Computed values

Compound	Symmetry	Method	Calculated band gap [eV]
AuS₂Cl	C222₁	r2SCAN+D4	1.2
In₂Ga₂N₃As	Pmm2	HSE06	0.0